Relaxed structures from a DFT study of interstitial Ge at the Lomer edge dislocation in Si (Fd-3m)

They can include metastable forms and reference structures, such as a clean host or a free molecule. Learned potentials proposed many of the starting structures, and made any amorphous part.

The defect in the dipole's cell (GeSi560), relaxed in r2SCAN:
561
Lattice="19.118 -19.3038 -1.9265 19.1181 19.3038 1.9234 0 0 15.3992" pbc="T T T"
Si 19.215 -17.242 -0.003
Si 21.228 -15.859 -0.002
Si 17.403 -15.838 -0.003
Si 15.889 -11.691 0.002
Si 19.628 -11.74 -0.001
Si 23.473 -11.721 0
Si 12.124 -11.57 0.002
Si 25.452 -10.352 0
Si 14.046 -10.303 0.001
Si 17.777 -10.327 0.001
Si 21.549 -10.343 -0.002
Si 8.278 -6.476 0.001
Si 12.114 -6.476 0
Si 15.821 -6.315 -0.001
Si 19.521 -6.195 -0.001
Si 23.387 -6.161 -0.001
Si 27.35 -6.015 0.002
Si 31.281 -6.019 0.003
Si 10.196 -5.239 0
Si 6.496 -5.025 0
Si 13.895 -5.026 0
Si 17.569 -4.816 -0.001
Si 21.382 -4.803 -0.001
Si 25.277 -4.732 -0.001
Si 33.35 -4.735 -0.001
Si 29.31 -4.547 0.004
Si 9.004 -1.243 0
Si 11.384 -1.244 0
Si 5.42 -0.762 0
Si 14.966 -0.762 -0.001
Si 1.554 -0.705 0
Si 18.832 -0.704 -0.001
Si 22.701 -0.658 -0.003
Si 35.919 -0.663 -0.004
Si 26.641 -0.534 0.002
Si 31.974 -0.544 -0.002
Si 18.878 -18.585 1.921
Si 17.585 -14.485 1.924
Si 21.402 -14.489 1.924
Si 19.535 -13.105 1.924
Si 23.401 -13.126 1.924
Si 15.82 -13.006 1.928
Si 10.197 -9.02 1.925
Si 14.047 -9.018 1.925
Si 17.778 -8.989 1.924
Si 21.546 -8.954 1.923
Si 25.454 -8.915 1.927
Si 29.321 -8.909 1.925
Si 8.268 -7.752 1.925
Si 12.126 -7.752 1.925
Si 15.888 -7.629 1.924
Si 19.619 -7.564 1.923
Si 23.461 -7.565 1.922
Si 27.383 -7.458 1.931
Si 10.195 -3.993 1.925
Si 6.589 -3.723 1.925
Si 13.801 -3.724 1.924
Si 17.374 -3.459 1.924
Si 21.193 -3.432 1.923
Si 25.131 -3.334 1.922
Si 33.493 -3.341 1.922
Si 29.321 -3.086 1.937
Si 8.508 -2.477 1.924
Si 11.882 -2.478 1.925
Si 4.998 -2.095 1.925
Si 15.39 -2.095 1.924
Si 19.177 -2.047 1.924
Si 23.026 -2.01 1.923
Si 35.595 -2.016 1.921
Si 26.999 -1.868 1.946
Si 31.599 -1.893 1.926
Si 7.944 1.902 1.924
Si 12.439 1.902 1.924
Si 3.951 2.029 1.924
Si 16.431 2.03 1.922
Si 20.282 2.066 1.921
Si 34.54 2.104 1.918
Si 24.026 2.17 1.874
Si 27.613 2.447 1.936
Si 31.002 2.447 1.931
Si 10.191 3.121 1.924
Si 6.052 3.353 1.924
Si 14.33 3.352 1.924
Si 18.271 3.445 1.924
Si 22.06 3.512 1.903
Si 25.699 3.716 1.922
Si 32.92 3.706 1.926
Si 29.306 3.961 1.933
Si 8.26 7.499 1.925
Si 12.13 7.496 1.924
Si 16.039 7.573 1.92
Si 19.875 7.573 1.92
Si 23.617 7.62 1.924
Si 27.384 7.738 1.925
Si 10.195 8.944 1.925
Si 14.064 8.937 1.918
Si 17.956 8.962 1.921
Si 21.729 8.983 1.923
Si 25.462 9.004 1.924
Si 29.314 9.003 1.924
Si 23.689 12.991 1.924
Si 16.122 13.141 1.925
Si 19.987 13.11 1.924
Si 18.125 14.5 1.924
Si 21.939 14.488 1.924
Si 19.213 -17.243 3.849
Si 21.227 -15.86 3.849
Si 17.4 -15.839 3.849
Si 15.89 -11.689 3.85
Si 19.629 -11.739 3.849
Si 23.473 -11.723 3.849
Si 25.452 -10.355 3.849
Si 14.046 -10.303 3.85
Si 17.779 -10.325 3.85
Si 21.55 -10.342 3.849
Si 8.28 -6.477 3.85
Si 12.115 -6.477 3.849
Si 15.819 -6.316 3.849
Si 19.518 -6.196 3.847
Si 23.383 -6.165 3.845
Si 31.333 -6.053 3.827
Si 10.197 -5.24 3.85
Si 6.501 -5.025 3.85
Si 13.894 -5.026 3.849
Si 17.565 -4.815 3.849
Si 21.374 -4.8 3.85
Si 25.273 -4.737 3.84
Si 33.399 -4.744 3.842
Si 29.394 -4.604 3.808
Si 9.005 -1.244 3.849
Si 11.383 -1.245 3.85
Si 5.427 -0.761 3.849
Si 14.957 -0.761 3.848
Si 1.568 -0.704 3.848
Si 18.81 -0.7 3.846
Si 22.66 -0.656 3.843
Si 35.947 -0.661 3.843
Si 32.037 -0.554 3.848
Si 26.414 -0.414 3.771
Si 7.555 0.551 3.849
Si 12.829 0.552 3.849
Si 3.623 0.675 3.849
Si 16.757 0.678 3.848
Si 20.614 0.723 3.849
Si 34.137 0.773 3.841
Si 24.376 0.88 3.793
Si 30.504 1.187 3.849
Si 10.192 4.584 3.85
Si 14.21 4.75 3.849
Si 6.175 4.751 3.85
Si 18.099 4.817 3.848
Si 21.902 4.844 3.845
Si 25.607 5.015 3.849
Si 8.234 6.05 3.85
Si 12.152 6.048 3.849
Si 16.102 6.176 3.848
Si 19.958 6.214 3.848
Si 23.68 6.308 3.849
Si 27.392 6.461 3.85
Si 31.229 6.457 3.85
Si 17.968 10.348 3.845
Si 21.734 10.317 3.847
Si 25.464 10.288 3.848
Si 14.078 10.364 3.84
Si 16.057 11.731 3.842
Si 19.894 11.739 3.847
Si 23.623 11.677 3.848
Si 12.161 11.812 3.837
Si 22.133 15.845 3.849
Si 18.314 15.87 3.848
Si 20.327 17.255 3.848
Si 12.124 -11.569 3.85
Si 27.369 -6.005 3.863
Si 28.116 1.182 3.868
Si 33.01 5.005 3.853
Si 29.309 5.219 3.85
Si 18.878 -18.585 5.778
Si 17.585 -14.485 5.775
Si 21.402 -14.489 5.774
Si 19.535 -13.105 5.774
Si 23.401 -13.126 5.774
Si 15.82 -13.006 5.772
Si 10.197 -9.019 5.775
Si 14.047 -9.018 5.774
Si 17.778 -8.988 5.774
Si 21.548 -8.951 5.774
Si 25.452 -8.918 5.773
Si 29.323 -8.911 5.773
Si 8.267 -7.751 5.775
Si 12.126 -7.752 5.775
Si 15.889 -7.628 5.775
Si 19.62 -7.562 5.774
Si 23.464 -7.562 5.774
Si 27.383 -7.468 5.773
Si 10.197 -3.995 5.775
Si 6.601 -3.726 5.775
Si 13.793 -3.726 5.775
Si 17.349 -3.461 5.774
Si 21.128 -3.433 5.774
Si 24.968 -3.389 5.774
Si 33.707 -3.378 5.773
Ge 29.801 -3.212 5.773
Si 8.514 -2.477 5.775
Si 11.879 -2.477 5.776
Si 5.018 -2.095 5.776
Si 15.375 -2.094 5.774
Si 19.138 -2.043 5.775
Si 22.944 -2.017 5.774
Si 35.713 -2.021 5.773
Si 31.904 -1.942 5.773
Si 26.437 -1.616 5.775
Si 28.668 -1.089 5.774
Si 7.944 1.902 5.775
Si 12.438 1.902 5.775
Si 3.95 2.029 5.776
Si 16.429 2.031 5.775
Si 20.279 2.068 5.774
Si 34.536 2.101 5.773
Si 24.038 2.153 5.775
Si 27.619 2.448 5.773
Si 30.979 2.436 5.774
Si 10.191 3.122 5.775
Si 6.051 3.352 5.775
Si 14.33 3.352 5.775
Si 18.268 3.449 5.775
Si 22.069 3.5 5.775
Si 25.699 3.711 5.774
Si 32.905 3.692 5.774
Si 29.304 3.969 5.774
Si 8.261 7.498 5.776
Si 12.132 7.495 5.775
Si 16.038 7.576 5.775
Si 19.873 7.576 5.774
Si 23.615 7.621 5.774
Si 27.383 7.737 5.774
Si 10.198 8.942 5.775
Si 14.063 8.941 5.774
Si 17.955 8.966 5.774
Si 21.728 8.984 5.774
Si 25.461 9.004 5.774
Si 29.313 9.003 5.774
Si 23.695 12.989 5.772
Si 16.151 13.126 5.766
Si 20.002 13.105 5.771
Si 18.148 14.498 5.772
Si 21.95 14.488 5.774
Si 19.215 -17.242 7.702
Si 21.228 -15.859 7.7
Si 17.403 -15.838 7.702
Si 15.889 -11.69 7.697
Si 19.629 -11.739 7.699
Si 23.473 -11.723 7.698
Si 12.125 -11.569 7.698
Si 25.452 -10.354 7.698
Si 14.046 -10.303 7.699
Si 17.778 -10.326 7.698
Si 21.55 -10.342 7.698
Si 8.28 -6.477 7.701
Si 12.115 -6.477 7.7
Si 15.819 -6.316 7.701
Si 19.518 -6.196 7.7
Si 23.383 -6.165 7.702
Si 31.333 -6.053 7.719
Si 27.369 -6.004 7.683
Si 10.197 -5.239 7.701
Si 6.501 -5.025 7.701
Si 13.894 -5.026 7.7
Si 17.565 -4.816 7.699
Si 21.374 -4.8 7.698
Si 25.273 -4.737 7.707
Si 33.398 -4.743 7.704
Si 29.393 -4.603 7.738
Si 9.005 -1.244 7.701
Si 11.383 -1.245 7.701
Si 5.427 -0.761 7.702
Si 14.957 -0.761 7.701
Si 1.568 -0.704 7.703
Si 18.81 -0.7 7.703
Si 22.659 -0.655 7.706
Si 35.947 -0.661 7.703
Si 32.037 -0.554 7.699
Si 7.555 0.551 7.701
Si 12.829 0.552 7.701
Si 3.623 0.675 7.702
Si 16.757 0.679 7.701
Si 20.613 0.725 7.7
Si 34.137 0.773 7.704
Si 28.115 1.182 7.679
Si 30.503 1.187 7.7
Si 10.193 4.583 7.7
Si 14.21 4.75 7.701
Si 6.175 4.751 7.7
Si 18.1 4.817 7.701
Si 21.902 4.844 7.704
Si 25.607 5.015 7.699
Si 33.01 5.005 7.694
Si 29.31 5.219 7.698
Si 8.234 6.049 7.7
Si 12.153 6.048 7.7
Si 16.103 6.176 7.701
Si 19.958 6.215 7.701
Si 23.68 6.308 7.698
Si 27.393 6.461 7.698
Si 31.229 6.457 7.697
Si 21.733 10.319 7.699
Si 25.463 10.289 7.699
Si 14.071 10.375 7.7
Si 17.966 10.352 7.7
Si 16.054 11.738 7.7
Si 19.892 11.743 7.7
Si 23.623 11.679 7.699
Si 12.151 11.829 7.7
Si 22.166 15.841 7.699
Si 18.397 15.859 7.7
Si 20.375 17.255 7.699
Si 26.413 -0.412 7.778
Si 24.375 0.88 7.756
Si 18.863 -18.588 9.625
Si 17.586 -14.484 9.626
Si 21.403 -14.488 9.625
Si 19.536 -13.104 9.625
Si 23.401 -13.125 9.624
Si 15.824 -13.002 9.624
Si 10.197 -9.02 9.625
Si 14.046 -9.02 9.626
Si 17.777 -8.99 9.625
Si 21.546 -8.953 9.624
Si 25.454 -8.915 9.62
Si 29.321 -8.909 9.621
Si 8.269 -7.752 9.626
Si 12.126 -7.752 9.625
Si 15.888 -7.63 9.626
Si 19.618 -7.564 9.625
Si 23.461 -7.565 9.625
Si 27.383 -7.457 9.615
Si 10.195 -3.993 9.626
Si 6.589 -3.724 9.626
Si 13.801 -3.725 9.626
Si 17.374 -3.459 9.625
Si 21.192 -3.432 9.625
Si 25.131 -3.334 9.624
Si 33.493 -3.341 9.625
Si 29.321 -3.086 9.609
Si 8.508 -2.477 9.626
Si 11.882 -2.478 9.626
Si 4.998 -2.095 9.626
Si 15.39 -2.095 9.624
Si 19.177 -2.047 9.625
Si 23.026 -2.01 9.625
Si 35.595 -2.016 9.625
Si 26.999 -1.868 9.601
Si 31.599 -1.893 9.621
Si 7.945 1.902 9.626
Si 12.439 1.902 9.626
Si 3.951 2.029 9.627
Si 16.431 2.031 9.627
Si 20.281 2.068 9.629
Si 34.54 2.104 9.628
Si 27.612 2.448 9.611
Si 31.002 2.447 9.617
Si 10.192 3.121 9.626
Si 6.052 3.353 9.626
Si 14.33 3.352 9.626
Si 18.269 3.447 9.627
Si 22.06 3.513 9.646
Si 25.699 3.717 9.627
Si 32.92 3.707 9.621
Si 29.306 3.961 9.615
Si 8.261 7.498 9.625
Si 12.132 7.496 9.625
Si 16.038 7.577 9.626
Si 19.874 7.575 9.628
Si 23.616 7.621 9.624
Si 27.383 7.738 9.622
Si 10.198 8.942 9.625
Si 14.063 8.942 9.626
Si 17.955 8.966 9.627
Si 21.728 8.984 9.624
Si 25.462 9.005 9.624
Si 29.314 9.004 9.623
Si 23.696 12.989 9.625
Si 16.15 13.128 9.634
Si 20.002 13.105 9.628
Si 18.148 14.498 9.627
Si 21.951 14.488 9.625
Si 24.025 2.171 9.676
Si 19.209 -17.244 11.549
Si 21.225 -15.86 11.549
Si 17.396 -15.842 11.549
Si 15.89 -11.69 11.55
Si 19.63 -11.738 11.549
Si 23.474 -11.721 11.547
Si 25.452 -10.351 11.546
Si 14.045 -10.306 11.55
Si 17.778 -10.325 11.55
Si 21.55 -10.342 11.549
Si 15.821 -6.315 11.55
Si 19.521 -6.196 11.549
Si 23.387 -6.161 11.549
Si 27.35 -6.015 11.545
Si 31.28 -6.019 11.544
Si 17.569 -4.817 11.549
Si 21.382 -4.804 11.549
Si 25.277 -4.732 11.548
Si 33.351 -4.735 11.549
Si 29.31 -4.547 11.542
Si 14.966 -0.762 11.55
Si 35.919 -0.663 11.549
Si 26.641 -0.533 11.545
Si 31.974 -0.544 11.548
Si 12.834 0.55 11.55
Si 16.77 0.675 11.55
Si 20.639 0.719 11.549
Si 34.109 0.767 11.548
Si 28.116 1.24 11.547
Si 30.501 1.232 11.55
Si 25.608 5.022 11.548
Si 33.015 5.011 11.546
Si 29.311 5.218 11.539
Si 27.396 6.464 11.548
Si 31.229 6.457 11.545
Si 25.465 10.288 11.55
Si 20.327 17.255 11.55
Si 12.123 -11.574 11.55
Si 10.198 -10.299 11.551
Si 8.278 -6.476 11.551
Si 12.114 -6.477 11.55
Si 10.196 -5.239 11.55
Si 6.497 -5.025 11.551
Si 13.895 -5.026 11.55
Si 9.004 -1.243 11.55
Si 11.384 -1.244 11.551
Si 5.42 -0.762 11.551
Si 1.554 -0.706 11.551
Si 18.832 -0.704 11.55
Si 22.701 -0.658 11.551
Si 7.552 0.55 11.55
Si 3.615 0.674 11.551
Si 24.501 0.783 11.551
Si 10.193 4.584 11.55
Si 6.175 4.752 11.55
Si 14.21 4.75 11.551
Si 18.1 4.818 11.552
Si 21.899 4.85 11.567
Si 12.152 6.048 11.551
Si 8.234 6.05 11.55
Si 16.102 6.176 11.552
Si 19.954 6.219 11.558
Si 23.679 6.311 11.55
Si 21.735 10.318 11.551
Si 14.077 10.365 11.56
Si 17.966 10.352 11.553
Si 16.056 11.733 11.556
Si 19.894 11.74 11.552
Si 23.624 11.677 11.55
Si 12.161 11.813 11.562
Si 22.133 15.845 11.55
Si 18.314 15.87 11.551
Si 18.863 -18.588 13.473
Si 17.586 -14.485 13.472
Si 21.404 -14.488 13.473
Si 19.535 -13.105 13.472
Si 23.402 -13.124 13.473
Si 15.824 -13.002 13.475
Si 10.196 -9.019 13.476
Si 14.046 -9.019 13.474
Si 17.777 -8.99 13.475
Si 21.548 -8.951 13.473
Si 25.45 -8.918 13.473
Si 29.313 -8.908 13.473
Si 8.267 -7.751 13.476
Si 12.125 -7.752 13.475
Si 15.888 -7.629 13.474
Si 19.619 -7.564 13.474
Si 23.463 -7.562 13.473
Si 27.376 -7.463 13.473
Si 10.195 -3.993 13.475
Si 6.588 -3.723 13.475
Si 13.802 -3.724 13.475
Si 17.379 -3.459 13.474
Si 21.202 -3.432 13.473
Si 25.15 -3.335 13.473
Si 33.475 -3.338 13.473
Si 29.313 -3.095 13.473
Si 8.507 -2.477 13.475
Si 11.883 -2.478 13.475
Si 4.994 -2.096 13.475
Si 15.394 -2.096 13.474
Si 19.185 -2.049 13.474
Si 23.041 -2.014 13.474
Si 35.582 -2.017 13.473
Si 27.042 -1.885 13.473
Si 31.579 -1.893 13.473
Si 7.943 1.902 13.475
Si 12.442 1.901 13.475
Si 3.947 2.028 13.475
Si 16.438 2.029 13.474
Si 20.293 2.062 13.473
Si 24.087 2.112 13.474
Si 34.529 2.099 13.472
Si 27.618 2.47 13.473
Si 30.998 2.466 13.474
Si 10.192 3.121 13.475
Si 6.05 3.352 13.475
Si 14.334 3.351 13.475
Si 18.279 3.444 13.474
Si 22.099 3.474 13.474
Si 25.699 3.721 13.473
Si 32.921 3.712 13.473
Si 29.31 3.983 13.473
Si 8.26 7.5 13.474
Si 12.129 7.497 13.475
Si 16.038 7.575 13.479
Si 19.867 7.585 13.476
Si 23.618 7.623 13.475
Si 27.388 7.737 13.474
Si 10.195 8.945 13.474
Si 14.063 8.937 13.482
Si 17.95 8.97 13.478
Si 21.728 8.985 13.475
Si 25.465 9.004 13.475
Si 23.689 12.991 13.474
Si 16.123 13.141 13.476
Si 19.987 13.11 13.475
Si 18.126 14.5 13.475
Si 21.939 14.488 13.474
Si 7.552 0.55 15.399
Si 12.834 0.55 15.399
Si 3.615 0.674 15.4
Si 16.77 0.675 15.398
Si 20.639 0.719 15.398
Si 24.501 0.782 15.397
Si 34.109 0.767 15.397
Si 28.116 1.24 15.398
Si 30.501 1.232 15.397
Si 10.192 4.584 15.399
Si 14.21 4.749 15.399
Si 6.175 4.752 15.399
Si 18.103 4.813 15.398
Si 21.9 4.849 15.381
Si 25.61 5.021 15.399
Si 33.015 5.01 15.401
Si 29.311 5.217 15.408
Si 12.151 6.048 15.399
Si 8.234 6.05 15.399
Si 16.107 6.169 15.399
Si 19.956 6.216 15.391
Si 23.681 6.309 15.398
Si 27.397 6.463 15.4
Si 31.23 6.457 15.401
Si 21.73 10.32 15.399
Si 25.463 10.289 15.399
Si 14.059 10.382 15.4
Si 17.958 10.357 15.401
Si 16.043 11.742 15.401
Si 19.887 11.743 15.399
Si 23.621 11.678 15.399
Si 12.133 11.84 15.399
Si 22.127 15.845 15.399
Si 18.304 15.87 15.399
Si 20.32 17.254 15.399
